Relaxed structures from a DFT study of a Si vacancy near the interface of nitrided SiO2 on the polar faces of 4H-SiC

They can include metastable forms and reference structures, such as a clean host or a free molecule. Learned potentials proposed many of the starting structures, and made any amorphous part.

A periodic cell (C83H3N13O62Si121, net moment 2 μB), relaxed in r2SCAN:
282
Lattice="11.0972 0 0 -0.4268 11.089 0 -0.4669 -0.38 26.8402" pbc="T T T"
C 8.002 0.705 0.562
C 2.042 2.078 0.711
C 3.304 7.296 0.687
C 0.225 7.955 0.695
C 10.14 2.939 0.817
C 6.358 6.526 0.769
N 5.022 1.393 0.928
C 1.217 5.072 0.896
N 8.391 8.791 0.9
N 5.43 9.575 0.879
N 2.474 10.263 0.931
N 10.562 10.978 0.901
N 7.108 3.618 0.984
N 4.204 4.302 0.983
N 9.263 5.832 1.032
Si 1.599 0.336 1.346
Si 9.743 1.13 1.332
Si 5.044 7.861 1.285
Si 2.016 8.564 1.319
Si 10.064 9.297 1.298
Si 7.126 10.013 1.277
Si 6.697 1.912 1.362
Si 3.772 2.604 1.365
Si 0.774 3.338 1.443
Si 8.79 4.141 1.449
Si 5.855 4.789 1.447
Si 2.952 5.531 1.44
Si 8.066 7.085 1.431
Si 4.161 10.771 1.361
Si -0.153 6.269 1.501
C 1.612 0.406 3.226
C 9.702 1.111 3.249
C 5.008 7.78 3.201
C 2.028 8.506 3.208
C 10.15 9.247 3.208
C 7.159 10.027 3.216
C 4.167 10.745 3.246
C 6.73 1.862 3.252
C 3.729 2.608 3.263
C 0.753 3.336 3.312
C 8.845 4.088 3.315
C 5.869 4.84 3.313
C 2.884 5.582 3.31
C 8.003 7.07 3.311
C -0.121 6.316 3.361
Si 0.756 9.76 3.817
Si 6.302 0.144 3.885
Si 3.314 0.882 3.885
Si 0.323 1.591 3.897
Si 8.431 2.344 3.903
Si 5.444 3.098 3.904
Si 2.462 3.842 3.919
Si 10.558 4.575 3.938
Si 7.573 5.334 3.934
Si 4.59 6.074 3.911
Si 1.597 6.824 3.921
Si 6.705 8.298 3.877
Si 3.731 9.02 3.858
Si 8.88 10.446 3.903
Si 9.702 7.596 3.965
C 6.315 0.139 5.786
C 3.327 0.877 5.776
C 0.347 1.512 5.785
C 8.454 2.307 5.793
C 5.448 3.095 5.793
C 2.446 3.861 5.802
C 10.559 4.596 5.814
C 7.572 5.32 5.812
C 4.574 6.072 5.798
C 1.567 6.914 5.809
C 6.678 8.274 5.783
C 3.731 9.034 5.762
C 9.671 7.719 5.893
C 8.93 10.309 5.864
Si 1.675 0.226 6.406
Si 9.734 1.028 6.412
Si 6.73 1.857 6.42
Si 3.731 2.612 6.41
Si 0.749 3.313 6.411
Si 8.851 4.069 6.412
Si 5.853 4.828 6.424
Si 2.859 5.615 6.419
Si -0.137 6.381 6.428
Si 7.963 7.058 6.437
Si 4.98 7.789 6.423
Si 2.011 8.687 6.443
Si 7.134 9.972 6.428
Si 4.177 10.743 6.409
C 9.729 9.138 6.57
C 10.047 9.235 8.122
C 1.579 0.345 8.283
C 9.684 1.096 8.278
C 6.704 1.861 8.308
C 3.723 2.6 8.288
C 0.729 3.328 8.287
C 8.823 4.081 8.282
C 5.836 4.818 8.312
C 2.863 5.57 8.293
C -0.144 6.307 8.291
C 7.957 7.034 8.321
C 4.973 7.779 8.315
C 1.993 8.527 8.334
C 7.106 9.988 8.313
C 4.135 10.73 8.311
Si 7.977 0.622 8.935
Si 4.992 1.367 8.939
Si 2.022 2.069 8.879
Si 10.088 2.828 8.866
Si 7.124 3.59 8.937
Si 4.13 4.326 8.944
Si 1.152 5.094 8.886
Si 9.254 5.8 8.932
Si 6.251 6.542 8.95
Si 0.258 8.035 8.895
Si 8.384 8.761 8.93
Si -0.564 10.95 8.876
Si 3.268 7.283 8.957
Si 5.404 9.494 8.954
Si 2.426 10.238 8.972
C 2.032 2.062 10.743
C 10.077 2.829 10.715
C 1.152 5.104 10.748
C -0.125 -0.122 10.802
C 7.976 0.629 10.831
C 4.983 1.365 10.835
C 7.127 3.595 10.832
C 9.258 5.796 10.832
C 6.258 6.542 10.844
C 0.255 8.028 10.824
C 8.402 8.774 10.827
C 4.133 4.326 10.855
C 3.264 7.269 10.864
C 5.4 9.481 10.852
C 2.42 10.229 10.874
Si 0.722 3.33 11.151
Si 9.701 1.131 11.422
Si 6.69 1.87 11.444
Si 8.856 4.059 11.438
Si 7.976 7.043 11.437
Si 1.574 0.386 11.489
Si 3.692 2.596 11.462
Si 5.852 4.818 11.482
Si 2.831 5.538 11.491
Si -0.134 6.28 11.474
Si 4.97 7.749 11.498
Si 1.966 8.496 11.477
Si 10.102 9.275 11.469
Si 7.108 9.995 11.455
Si 4.132 10.726 11.47
C 0.726 3.326 12.875
C 9.719 1.163 13.326
C 6.675 1.88 13.313
C 7.987 7.055 13.303
C 7.1 10.005 13.344
C 3.678 2.608 13.374
C 8.892 4.047 13.358
C 5.893 4.828 13.397
C 2.814 5.501 13.431
C -0.138 6.255 13.435
C 4.956 7.72 13.42
C 1.952 8.483 13.366
C 10.101 9.309 13.381
C 4.127 10.711 13.358
C 1.578 0.413 13.488
Si 0.348 1.836 13.897
Si 8.4 2.353 13.924
Si 2.203 3.733 13.894
Si -0.383 4.382 13.899
Si 7.652 5.327 13.928
Si 3.67 8.981 13.928
Si 8.795 10.549 13.944
Si 6.246 0.156 13.952
Si 3.322 0.885 14.009
Si 5.413 3.124 13.994
Si 9.666 7.581 13.957
Si 6.687 8.26 13.975
Si 4.54 5.96 14.061
Si 1.556 6.732 14.082
Si 0.705 9.742 14.068
C 0.723 3.298 15.197
O 7.945 5.452 15.544
H 6.701 8.253 15.457
O 3.629 0.967 15.636
O 8.387 2.184 15.565
O 3.473 8.944 15.552
O 8.549 10.733 15.582
N 6.295 0.406 15.697
O 4.543 5.678 15.704
N 9.497 7.777 15.671
N 5.368 3.101 15.757
N 0.725 9.431 15.819
N 1.623 6.798 15.863
Si 7.919 0.75 16.197
Si 5.049 1.461 16.299
H 0.705 3.273 16.286
Si 2.122 8.442 16.296
Si 8.981 6.321 16.435
Si 5.009 4.495 16.739
O 10.352 5.446 16.705
Si -0.631 8.779 16.701
Si 0.605 6.259 17.181
O 6.124 5.172 17.718
O 0.023 7.688 17.726
O 7.918 0.863 17.777
O 3.918 3.931 17.844
O 8.222 6.773 17.76
O 2.584 8.432 17.823
O 9.757 9.694 17.834
O 4.901 1.512 17.916
Si 6.875 6.348 18.532
O 1.159 5.66 18.608
O 5.956 7.674 18.699
O 0.276 0.654 18.835
Si 3.996 2.587 18.762
O 2.51 1.995 18.972
Si 10.008 10.47 19.226
Si 7.62 0.381 19.281
O 6.023 10.341 19.328
Si 2.465 8.858 19.362
O 2.074 10.427 19.381
Si 1.718 0.745 19.576
Si 5.533 8.837 19.748
O 8.998 -0.252 19.798
O 7.436 5.81 19.943
Si 0.681 6.378 20.027
O 3.943 8.774 19.997
O 7.414 1.731 20.141
O 10.14 6.218 20.114
O 1.427 7.84 20.094
O 4.629 2.792 20.225
O -0.377 9.81 20.566
Si 8.808 5.516 20.753
O 8.934 3.887 20.857
O 1.414 0.869 21.177
O 6.222 8.451 21.151
Si 7.926 2.707 21.342
O 1.189 5.656 21.392
Si 5.138 2.613 21.746
Si 0.211 10.675 21.835
O 6.556 3.387 21.902
O 5.454 1.073 22.168
O 8.584 6.123 22.225
O 7.597 10.426 22.165
O 8.656 1.836 22.501
Si 6.61 9.204 22.511
O 10.528 0.041 22.782
O 3.999 3.123 22.756
O 1.269 9.91 22.799
Si 8.972 0.328 23.007
Si 1.302 5.784 22.996
O 5.32 9.808 23.269
O 2.358 6.926 23.435
O 7.351 8.158 23.448
Si 5.291 0.238 23.546
O 1.85 4.378 23.544
Si 7.744 6.605 23.497
O 6.412 5.701 23.677
O -0.084 6.122 23.745
O 3.728 0.226 23.874
Si 3.201 3.668 24.04
Si 2.042 10.361 24.16
O 8.626 0.01 24.575
O 4.603 7.32 24.69
O 6.147 0.867 24.793
O 4.216 4.682 24.788
Si 5.312 5.865 24.839
O 8.65 6.537 24.814
Si 3.004 7.524 24.783
O 2.578 9.057 24.93
O 1.515 0.139 25.127
O 2.661 2.539 25.064
Si 10.138 6.049 25.106
O -0.047 2.164 25.213
O 8.279 2.365 25.362
Si 7.611 0.863 25.525
O 9.987 4.469 25.481
Si 1.434 1.663 25.679
Si 9.742 2.909 25.836
O 2.546 6.695 26.111
O -0.276 7.143 26.129
O 6.147 5.876 26.218
H 0.781 4.706 26.645

A periodic cell (C83H3N13O62Si121, charge -1, net moment 3 μB), relaxed in r2SCAN:
282
Lattice="11.0972 0 0 -0.4268 11.089 0 -0.4669 -0.38 26.8402" pbc="T T T"
C 7.968 0.716 0.544
C 2.007 2.064 0.737
C 3.268 7.302 0.725
C 0.187 7.968 0.721
C 10.112 2.959 0.801
C 6.329 6.533 0.787
N 4.984 1.387 0.926
C 1.194 5.075 0.893
N 8.356 8.802 0.905
N 5.378 9.575 0.862
N 10.522 10.986 0.914
N 7.08 3.626 0.973
N 4.178 4.295 0.991
N 9.237 5.847 1.023
N 2.422 10.257 0.957
Si 9.706 1.15 1.326
Si 5.011 7.869 1.305
Si 10.017 9.315 1.341
Si 7.082 10.024 1.271
Si 1.548 0.323 1.397
Si 6.662 1.916 1.355
Si 3.741 2.595 1.383
Si 0.743 3.344 1.446
Si 8.762 4.155 1.442
Si 2.928 5.525 1.45
Si 8.044 7.101 1.444
Si 1.967 8.565 1.37
Si 4.116 10.765 1.372
Si 5.83 4.79 1.456
Si -0.179 6.274 1.506
C 9.655 1.167 3.206
C 6.689 1.873 3.238
C 4.982 7.786 3.216
C 10.088 9.275 3.245
C 7.093 10.055 3.175
C 1.545 0.367 3.293
C 3.695 2.593 3.275
C 0.729 3.342 3.308
C 8.817 4.112 3.304
C 5.85 4.843 3.318
C 2.873 5.57 3.313
C 7.988 7.089 3.324
C 1.963 8.511 3.271
C 4.114 10.742 3.254
C -0.139 6.315 3.359
Si 6.251 0.155 3.875
Si 3.258 0.865 3.908
Si 0.266 1.607 3.908
Si 8.388 2.374 3.888
Si 5.413 3.099 3.908
Si 2.438 3.832 3.928
Si 10.533 4.575 3.938
Si 7.557 5.355 3.939
Si 4.577 6.074 3.92
Si 1.583 6.791 3.933
Si 6.694 8.33 3.884
Si 3.693 9.015 3.879
Si 0.654 9.725 3.945
Si 8.788 10.53 3.939
Si 9.697 7.608 3.979
C 6.254 0.155 5.768
C 3.249 0.837 5.799
C 0.276 1.595 5.789
C 8.39 2.366 5.772
C 5.422 3.1 5.795
C 2.441 3.825 5.808
C 10.547 4.572 5.813
C 7.589 5.363 5.816
C 4.585 6.066 5.804
C 1.602 6.773 5.818
C 6.7 8.304 5.782
C 3.702 9.002 5.783
C 9.786 7.694 5.906
C 0.576 9.63 5.89
Si 9.617 1.015 6.337
Si 1.517 0.328 6.413
Si 6.703 1.859 6.404
Si 3.712 2.582 6.411
Si 0.724 3.314 6.411
Si 8.836 4.078 6.406
Si 5.866 4.837 6.421
Si 2.888 5.547 6.421
Si -0.108 6.303 6.431
Si 8.014 7.113 6.433
Si 5.009 7.793 6.421
Si 2.006 8.489 6.444
Si 7.205 10.067 6.359
Si 4.142 10.722 6.411
C 10.423 8.962 6.583
C 10.178 9.197 8.127
C 1.595 0.347 8.285
C 9.697 1.078 8.261
C 6.715 1.849 8.302
C 3.739 2.586 8.293
C 0.745 3.317 8.294
C 8.838 4.07 8.281
C 5.861 4.811 8.313
C 2.892 5.544 8.303
C -0.113 6.28 8.302
C 7.995 7.031 8.317
C 5.006 7.765 8.314
C 2.03 8.488 8.336
C 7.142 9.982 8.295
C 4.152 10.713 8.311
Si 10.103 2.804 8.848
Si 8.001 0.608 8.915
Si 5.009 1.35 8.932
Si 2.04 2.06 8.883
Si 7.142 3.576 8.928
Si 4.158 4.309 8.944
Si 1.179 5.069 8.893
Si 9.282 5.785 8.927
Si 6.287 6.538 8.939
Si 0.317 7.992 8.94
Si 8.448 8.765 8.871
Si 5.445 9.482 8.931
Si 2.445 10.217 8.95
Si -0.54 10.941 8.865
Si 3.309 7.26 8.959
C 2.055 2.049 10.749
C 10.099 2.816 10.71
C -0.102 -0.134 10.8
C 7.997 0.62 10.823
C 5.004 1.349 10.834
C 7.15 3.582 10.829
C 1.181 5.086 10.758
C 9.287 5.782 10.832
C 6.291 6.532 10.84
C 8.448 8.768 10.794
C 5.427 9.467 10.845
C 4.161 4.31 10.859
C 3.296 7.251 10.87
C 0.295 7.998 10.857
C 2.439 10.21 10.866
Si 0.742 3.314 11.15
Si 9.722 1.118 11.411
Si 6.713 1.856 11.434
Si 8.88 4.044 11.43
Si 8.011 7.038 11.417
Si 7.14 9.983 11.431
Si 1.597 0.371 11.48
Si 3.716 2.581 11.459
Si 5.88 4.808 11.474
Si 2.859 5.522 11.491
Si -0.106 6.257 11.483
Si 5.002 7.738 11.491
Si 2 8.477 11.485
Si 10.135 9.261 11.462
Si 4.156 10.708 11.458
C 0.747 3.311 12.877
C 9.741 1.151 13.322
C 6.697 1.868 13.309
C 8.015 7.048 13.292
C 7.127 9.992 13.331
C 3.702 2.595 13.375
C 8.914 4.035 13.356
C 5.918 4.818 13.395
C 2.839 5.487 13.437
C -0.115 6.237 13.447
C 4.983 7.708 13.42
C 1.981 8.469 13.378
C 10.127 9.297 13.38
C 4.15 10.696 13.356
C 1.602 0.399 13.488
Si 6.27 0.143 13.94
Si 0.369 1.82 13.895
Si 8.422 2.341 13.916
Si 2.225 3.719 13.893
Si -0.362 4.365 13.9
Si 7.677 5.319 13.917
Si 3.698 8.968 13.932
Si 8.819 10.538 13.936
Si 3.346 0.871 14.005
Si 5.437 3.113 13.988
Si 9.691 7.57 13.952
Si 6.716 8.251 13.965
Si 4.567 5.95 14.055
Si 1.579 6.716 14.086
Si 0.729 9.73 14.066
C 0.744 3.282 15.199
H 6.735 8.246 15.447
O 7.963 5.448 15.538
O 3.65 0.954 15.636
O 8.408 2.175 15.56
O 3.5 8.929 15.56
O 8.568 10.722 15.578
N 6.314 0.394 15.692
O 4.568 5.672 15.702
N 9.519 7.768 15.669
N 5.39 3.091 15.756
N 0.746 9.423 15.823
N 1.64 6.786 15.874
Si 7.938 0.74 16.187
Si 5.07 1.451 16.294
H 0.727 3.257 16.289
Si 2.142 8.431 16.295
Si 8.995 6.316 16.431
Si 5.025 4.484 16.731
O 10.363 5.439 16.721
Si -0.614 8.772 16.699
Si 0.617 6.254 17.19
O 6.133 5.162 17.722
O 0.034 7.684 17.734
O 7.932 0.861 17.769
O 3.925 3.925 17.832
O 8.228 6.771 17.752
O 2.595 8.422 17.827
O 9.764 9.684 17.831
O 4.915 1.509 17.915
Si 6.879 6.348 18.522
O 1.161 5.658 18.625
O 5.957 7.674 18.686
O 0.28 0.648 18.825
Si 4.001 2.583 18.752
O 2.515 1.985 18.959
Si 10.01 10.467 19.219
Si 7.624 0.384 19.272
O 6.028 10.34 19.317
Si 2.47 8.855 19.362
O 2.077 10.423 19.379
Si 1.72 0.74 19.569
Si 5.538 8.837 19.737
O 9.002 -0.248 19.793
O 7.435 5.823 19.94
Si 0.681 6.381 20.04
O 3.949 8.775 19.996
O 7.409 1.735 20.13
O 10.138 6.223 20.128
O 1.432 7.842 20.101
O 4.612 2.805 20.224
O -0.377 9.81 20.562
Si 8.8 5.525 20.761
O 8.919 3.895 20.858
O 6.23 8.45 21.138
O 1.411 0.869 21.168
Si 7.91 2.711 21.336
O 1.184 5.667 21.41
Si 5.115 2.621 21.748
Si 0.203 10.679 21.832
O 6.538 3.389 21.895
O 5.431 1.077 22.15
O 8.562 6.13 22.23
O 7.586 10.43 22.158
O 8.641 1.839 22.491
Si 6.597 9.209 22.502
O 10.513 0.05 22.768
O 3.982 3.128 22.767
O 1.255 9.915 22.8
Si 8.957 0.332 23.006
Si 1.287 5.795 23.018
O 5.296 9.813 23.239
O 7.327 8.165 23.447
Si 5.272 0.243 23.532
Si 7.723 6.612 23.506
O 2.34 6.936 23.46
O 1.833 4.385 23.557
O 6.392 5.708 23.688
O -0.103 6.141 23.753
O 3.709 0.239 23.858
Si 3.181 3.668 24.058
Si 2.028 10.372 24.162
O 8.608 0.014 24.568
O 4.581 7.324 24.698
O 6.135 0.874 24.767
O 4.198 4.686 24.797
O 8.633 6.555 24.816
Si 2.985 7.537 24.81
Si 5.293 5.872 24.855
O 2.574 9.077 24.93
O 1.496 0.146 25.122
O 2.638 2.54 25.081
Si 10.119 6.067 25.12
O -0.061 2.173 25.215
O 8.266 2.371 25.339
Si 7.593 0.872 25.522
O 9.966 4.48 25.459
Si 1.41 1.66 25.703
Si 9.723 2.923 25.832
O 2.516 6.725 26.139
O -0.302 7.16 26.143
O 6.126 5.891 26.231
H 0.764 4.711 26.643

A periodic cell (C83H3N13O62Si121, charge -1, net moment 1 μB), relaxed in r2SCAN:
282
Lattice="11.0972 0 0 -0.4268 11.089 0 -0.4669 -0.38 26.8402" pbc="T T T"
C 7.985 0.74 0.531
C 2.023 2.081 0.729
C 3.297 7.321 0.732
C 0.214 7.984 0.706
C 10.134 2.996 0.766
C 6.349 6.552 0.794
N 4.999 1.401 0.922
C 1.216 5.096 0.89
N 8.377 8.822 0.907
N 5.411 9.597 0.882
N 10.548 11.003 0.882
N 7.095 3.642 0.967
N 4.196 4.31 0.991
N 9.255 5.87 1.018
N 2.449 10.271 0.954
Si 9.736 1.187 1.272
Si 6.677 1.933 1.349
Si 5.04 7.891 1.323
Si 10.046 9.331 1.316
Si 7.114 10.048 1.284
Si 1.569 0.337 1.384
Si 3.756 2.61 1.379
Si 0.759 3.364 1.435
Si 8.78 4.175 1.428
Si 8.063 7.122 1.447
Si 1.992 8.58 1.369
Si 4.138 10.782 1.378
Si 5.847 4.806 1.456
Si 2.95 5.543 1.452
Si -0.159 6.293 1.499
C 9.692 1.232 3.117
C 6.701 1.884 3.232
C 5.017 7.811 3.236
C 10.123 9.288 3.212
C 7.142 10.087 3.205
C 1.562 0.378 3.279
C 3.708 2.604 3.272
C 0.746 3.358 3.301
C 8.829 4.129 3.292
C 5.866 4.857 3.319
C 2.895 5.585 3.317
C 8.007 7.108 3.33
C 1.989 8.521 3.27
C 4.136 10.756 3.26
C -0.122 6.329 3.354
Si 6.273 0.169 3.893
Si 3.268 0.875 3.907
Si 0.276 1.618 3.89
Si 8.403 2.383 3.862
Si 5.425 3.111 3.906
Si 2.451 3.842 3.924
Si 10.544 4.584 3.929
Si 7.572 5.369 3.936
Si 4.599 6.094 3.925
Si 1.601 6.801 3.931
Si 6.736 8.37 3.902
Si 3.712 9.03 3.886
Si 0.676 9.733 3.937
Si 8.889 10.63 3.862
Si 9.719 7.627 3.968
C 8.376 2.318 5.747
C 6.219 0.166 5.786
C 3.231 0.841 5.8
C 0.205 1.526 5.769
C 5.411 3.113 5.796
C 2.425 3.815 5.805
C 10.541 4.561 5.804
C 7.595 5.361 5.815
C 4.604 6.091 5.81
C 1.606 6.769 5.817
C 6.771 8.388 5.809
C 3.705 9.007 5.791
C 9.796 7.697 5.9
C 0.58 9.621 5.887
Si 9.457 0.812 6.271
Si 1.493 0.323 6.407
Si 6.684 1.867 6.405
Si 3.702 2.582 6.411
Si 0.692 3.273 6.398
Si 8.836 4.047 6.396
Si 5.869 4.843 6.423
Si 2.89 5.546 6.42
Si -0.106 6.293 6.426
Si 8.035 7.121 6.44
Si 5.034 7.827 6.431
Si 2.008 8.483 6.447
Si 4.117 10.728 6.421
Si 7.168 10.17 6.518
C 10.423 8.961 6.586
C 10.168 9.187 8.132
C 9.674 1.037 8.233
C 1.579 0.338 8.283
C 6.703 1.844 8.307
C 3.729 2.58 8.294
C 0.731 3.297 8.282
C 8.83 4.051 8.273
C 5.856 4.808 8.315
C 2.885 5.535 8.301
C -0.12 6.269 8.297
C 7.991 7.024 8.322
C 4.999 7.763 8.323
C 2.02 8.48 8.338
C 4.133 10.708 8.325
C 7.093 9.969 8.387
Si 10.088 2.768 8.827
Si 7.989 0.605 8.944
Si 4.997 1.346 8.939
Si 2.028 2.048 8.88
Si 7.133 3.568 8.93
Si 4.151 4.302 8.944
Si 1.168 5.052 8.884
Si 9.275 5.769 8.924
Si 6.28 6.532 8.945
Si 0.307 7.981 8.941
Si 8.434 8.755 8.893
Si -0.556 10.934 8.865
Si 3.299 7.25 8.96
Si 5.409 9.472 8.975
Si 2.427 10.213 8.954
C 2.045 2.04 10.748
C 10.087 2.798 10.697
C -0.114 -0.144 10.804
C 7.983 0.617 10.844
C 4.992 1.342 10.841
C 7.139 3.574 10.831
C 1.17 5.073 10.751
C 9.277 5.77 10.83
C 6.28 6.526 10.845
C 8.438 8.759 10.81
C 4.152 4.302 10.86
C 3.284 7.241 10.872
C 0.284 7.988 10.858
C 5.403 9.458 10.875
C 2.424 10.202 10.871
Si 0.728 3.301 11.144
Si 9.711 1.108 11.417
Si 6.699 1.851 11.444
Si 8.871 4.031 11.425
Si 8.001 7.026 11.423
Si 7.124 9.975 11.443
Si 1.583 0.363 11.483
Si 3.704 2.574 11.462
Si 5.87 4.8 11.477
Si 2.847 5.512 11.49
Si -0.116 6.246 11.481
Si 4.987 7.727 11.504
Si 1.988 8.468 11.488
Si 10.126 9.252 11.468
Si 4.137 10.703 11.473
C 0.734 3.302 12.873
C 9.731 1.143 13.327
C 6.684 1.862 13.317
C 8.005 7.037 13.297
C 7.115 9.983 13.342
C 3.689 2.588 13.378
C 8.905 4.025 13.352
C 5.908 4.811 13.398
C 2.827 5.478 13.436
C -0.124 6.228 13.446
C 4.971 7.698 13.428
C 1.97 8.462 13.38
C 10.117 9.288 13.385
C 4.136 10.692 13.367
C 1.591 0.393 13.492
Si 6.258 0.137 13.949
Si 0.358 1.813 13.896
Si 8.412 2.333 13.918
Si 2.212 3.711 13.89
Si -0.373 4.357 13.897
Si 7.669 5.308 13.919
Si 3.687 8.961 13.937
Si 8.808 10.53 13.942
Si 3.333 0.867 14.014
Si 5.425 3.107 13.993
Si 9.682 7.56 13.954
Si 6.705 8.24 13.972
Si 4.556 5.942 14.059
Si 1.57 6.709 14.087
Si 0.719 9.724 14.069
C 0.733 3.275 15.196
O 7.963 5.432 15.539
H 6.725 8.23 15.454
O 3.639 0.954 15.644
O 8.399 2.171 15.562
O 3.49 8.925 15.564
O 8.559 10.717 15.584
N 6.305 0.391 15.7
O 4.56 5.669 15.705
N 9.513 7.757 15.672
N 5.382 3.089 15.76
N 0.736 9.416 15.825
N 1.634 6.781 15.875
Si 7.93 0.737 16.191
Si 5.061 1.45 16.3
H 0.717 3.251 16.285
Si 2.132 8.427 16.297
Si 8.994 6.302 16.432
Si 5.02 4.483 16.735
O 10.364 5.429 16.723
Si -0.622 8.763 16.702
Si 0.615 6.247 17.192
O 6.127 5.161 17.726
O 0.029 7.676 17.735
O 7.928 0.863 17.772
O 3.917 3.927 17.834
O 8.231 6.757 17.755
O 2.586 8.427 17.828
O 9.755 9.675 17.835
O 4.909 1.511 17.921
Si 6.881 6.344 18.526
O 1.166 5.656 18.626
O 5.968 7.676 18.688
O 0.289 0.637 18.815
Si 3.997 2.588 18.756
O 2.513 1.99 18.965
Si 10.013 10.464 19.219
Si 7.627 0.389 19.276
O 6.034 10.342 19.324
Si 2.473 8.857 19.364
O 2.089 10.427 19.393
Si 1.722 0.74 19.57
Si 5.544 8.837 19.739
O 9.009 -0.236 19.795
O 7.44 5.822 19.944
Si 0.69 6.381 20.041
O 3.955 8.771 19.991
O 7.413 1.743 20.13
O 10.148 6.223 20.134
O 1.435 7.844 20.102
O 4.614 2.82 20.223
O -0.375 9.809 20.562
Si 8.807 5.531 20.765
O 8.928 3.902 20.864
O 6.23 8.451 21.142
O 1.403 0.875 21.167
Si 7.916 2.718 21.336
O 1.208 5.668 21.406
Si 5.122 2.637 21.745
Si 0.205 10.68 21.832
O 6.547 3.402 21.892
O 5.434 1.093 22.143
O 8.571 6.146 22.23
O 7.587 10.436 22.152
O 8.648 1.843 22.487
Si 6.597 9.217 22.503
O 10.515 0.047 22.769
O 3.992 3.151 22.764
O 1.262 9.922 22.8
Si 8.96 0.336 23.001
Si 1.309 5.811 23.013
O 5.299 9.829 23.238
Si 5.277 0.261 23.526
Si 7.738 6.628 23.51
O 2.363 6.949 23.459
O 7.326 8.176 23.452
O 1.846 4.404 23.57
O 6.419 5.71 23.701
O -0.086 6.172 23.732
O 3.714 0.255 23.851
Si 3.197 3.686 24.061
Si 2.038 10.383 24.159
O 8.609 0.023 24.563
O 4.606 7.339 24.683
O 6.141 0.899 24.757
O 4.218 4.699 24.802
O 8.659 6.592 24.815
Si 3.011 7.553 24.807
Si 5.312 5.886 24.859
O 2.592 9.091 24.927
O 1.507 0.158 25.12
O 2.659 2.551 25.079
Si 10.145 6.093 25.103
O -0.041 2.194 25.196
O 8.283 2.388 25.319
O 9.987 4.506 25.428
Si 7.599 0.894 25.51
Si 1.425 1.676 25.695
Si 9.742 2.951 25.803
O 2.56 6.742 26.144
O -0.258 7.169 26.13
O 6.14 5.916 26.237
H 0.786 4.734 26.639
